{"formula": "clean Ge(100)-p(2×2) surface with asymmetric dimers", "case": "N atom (in C9H17N2Zr; bonded to 2 C and Zr, and to Ge of the surface) of the adsorbed product of the step ZrCp(NMe2)3 → Zr(C5H5)(NMe2)2* + NMe2*, surface concentration Γ = 0.78 nm⁻²", "xc": "PBEsol ΔSCF on r²SCAN+rVV10 geometries", "remark": "not checked against measurements; the product may have lower forms", "N 1s core-level binding-energy shift relative to N bonded to 2 C and Zr in gaseous ZrCp(NMe2)3, averaged over 3 such atoms [eV]": 0.84}
{"formula": "Si(CH₂CH₂CF₃)(CH₃)₂-OSiH₃ (a model compound for silanized oxides or low-k films) undergoing Si–O cleavage by HF₂⁻ in aqueous medium", "case": "1 M etchant, 3 more waters treated explicitly, associative channel", "xc": "PBE0-D3(BJ)/SMD//B3LYP-D4", "remark": "this method missed its lab check; the change with temperature is unreliable", "common logarithm of the transition-state theory (TST) rate per bond per second in 1 molar etchant at 80 °C": -2.6}
{"formula": "Ta_Si defect 0.5 Å beneath the Si/Ti-terminated (131) surface of C54 TiSi₂", "case": "indexed with a < b < c", "xc": "BEEF-vdW on rescaled rev-vdW-DF2 geometries", "remark": "the same calculation in rev-vdW-DF2 missed its lab check on pure metals", "substitution energy of Ta for Si relative to bulk Ta and bulk Si [eV]": 0.56, "segregation energy ΔE_seg referenced to a like site 4.6 Å beneath the surface (negative values favour this site) [eV]": -1.01}
{"formula": "reaction NH₃* → NH₂* + H* on Ir(111) precovered with 1.9 hfac per nm²", "case": "1.61 nm² cell, hfac: hexafluoroacetylacetonate", "xc": "harmonic transition-state theory on rev-vdW-DF2", "remark": "this method missed its lab check on clean surfaces' barriers; the layer rearranges into a higher form than its reference, and a lower one may exist", "log10 of the backward rate constant in site⁻¹ s⁻¹ at 300 °C and unit coverages": 4.2}
{"formula": "NiSi(010) (clean surface, Pnma indexing, b = shortest axis)", "case": "surface Si atom (bonded to 4 Ni and Si, and to N of the adsorbate; 0.1 Å above the adsorbate-free surface's top heavy atom) beside intact adsorbed SiH2(NHtBu)2, surface concentration Γ = 0.44 nm⁻²", "xc": "r²SCAN ΔSCF on r²SCAN+rVV10 geometries", "remark": "its lab check passed, but had no case like this; the thin slab distorts; the surface is metastable, as it has a lower form", "E_B(Si 2p3/2) (E_F = 0, calibrated to one experimental line) [eV]": 99.92, "Si 2p3/2 binding energy shift relative to the substrate peak [eV]": 0.36, "initial-state part of BE(Si 2p3/2) − BE(substrate Si 2p3/2) [eV]": 0.34, "final-state component of the Si 2p3/2 CLS (referenced to the substrate line) [eV]": 0.02}
{"formula": "gaseous Mg(OH)(OiPr)", "case": "name: hydroxo(isopropoxo)magnesium", "xc": "G0W0@ωB97X-D3(BJ)//ωB97X-D3(BJ)", "remark": "not checked against measurements", "ionisation energy of occupied level 2, counted from the highest, degenerate levels grouped [eV]": 11.0, "ionisation energy of occupied level 3, counted from the highest, degenerate levels grouped [eV]": 12.6, "ionisation energy of occupied level 4, counted from the highest, degenerate levels grouped [eV]": 13.3, "ionisation energy of occupied level 5, counted from the highest, degenerate levels grouped [eV]": 13.6, "ionisation energy of occupied level 6, counted from the highest, degenerate levels grouped [eV]": 14.5, "ionisation energy of occupied level 7, counted from the highest, degenerate levels grouped [eV]": 15.1}
{"formula": "amorphous Ga-Zn mixed oxide with a molar Ga-to-Zn ratio of 2:1", "case": "O atom (bonded to 3 Ga; 3.55 Å from the defect) at interstitial H (charge +1; as a hydroxyl; nearest metals Ga at 2.3 Å, Zn at 2.4 Å, Ga at 2.5 Å, Ga at 2.5 Å and Zn at 2.6 Å)", "xc": "DFT (r2SCAN)", "remark": "such values missed their lab check; a learned potential made the glass", "¹⁷O C_Q [MHz]": 6.22, "electric-field-gradient (EFG) asymmetry η": 0.07}
{"formula": "amorphous In-Ga oxide (In:Ga = 3:1)", "case": "In atom (bonded to 5 O at 2.09 to 2.19 Å), defect-free, quenched sample 7", "xc": "LAK on r²SCAN geometries", "remark": "such values missed their lab check, which had only other elements; a learned potential made the glass", "C_Q(¹¹⁵In) [MHz]": 194}
{"formula": "reaction Ru(PhEt)(chd)* → Ru(cyclo[C(CH2CH2)CHCHCHCHCH])(chd)* + H* on Ru(10-15) precovered with 11.8 H per nm²", "case": "1.69 nm² cell, PhEt: ethylbenzene, chd: 1,3-cyclohexadiene", "xc": "harmonic transition-state theory on RPBE//rev-vdW-DF2", "remark": "any barrier to entering the layer is left out; may be too fast, as any rise to the separated fragments isn't counted", "log10 γ (reaction probability per gas-phase collision with the surface, no blocking by the layer, 300 °C)": -12.6}
{"formula": "zircon-type hafnium silicate", "case": "interstitial iron atom (Feᵢ), minimum-energy geometry along the jump path", "xc": "hybrid DFT (HSE06)", "remark": "the supercell may bias an open shell's anisotropy; not checked against measurements", "algebraically smallest eigenvalue of P_ij, the elastic dipole tensor, in the +3 charge state with E_F at the valence-band edge (positive if the crystal expands) [eV]": 13.5, "elastic dipole P_mid (intermediate eigenvalue, positive for outward expansion of the crystal), charge +3, E_F = VBM [eV]": 13.6, "most positive principal value of the elastic dipole tensor for charge state +3, Fermi level pinned at the VBM (positive for an expansive defect) [eV]": 24.2}
{"formula": "Si0.5Ge0.5(100)-(2×1), with one H on each dimer atom", "case": "etch step (*Ge)2(*SiH)Ge• + Br2(g) → (*Ge)2(*SiH)GeBr + Br(g) (the dangling bond taking Br from Br2), 1.22 nm² cell", "xc": "r²SCAN+rVV10", "remark": "one random arrangement of the alloy; other bonds change too; without the halogen atom's spin-orbit coupling", "zero-point vibrational energy (ZPVE) correction to the reaction energy, with reactants and products at infinite separation [eV]": 0.00}
{"formula": "bond-breaking step MoBr₄* → MoBr₃* + Br* on boron-precovered molybdenum (110), 23.2 B nm⁻²", "case": "surface cell area 1.12 nm²", "xc": "rev-vdW-DF2", "remark": "this method missed its lab check on clean surfaces' barriers; the clean surface's value is doubtful; no saddle was found on the path", "difference in the proposed energy profile's maximum, precovered minus clean surface, with the gas phase as energy zero [eV]": 4.87}